Computed values

* Si DB with Si_2O backbonding near the HfSiO4/Si(001) interface, 0.7 Å into the Si from interface 1, the upper (001) face of Si against HfSiO4, total charge 0, reaction: Si-H + HF → Si-F + H2: r2SCAN+rVV10 (remark: one path at one site in one model; not checked against measurements) initial-state energy EIS referenced to the isolated neutral passivated dangling bond and HF(g) -0.19 eV, saddle-point energy measured from the neutral passivated site and a gas-phase HF molecule at infinite separation 0.27 eV, final-state energy relative to the isolated neutral passivated site and gas-phase HF -1.17 eV, energy of the separated products relative to the separated reactants -1.32 eV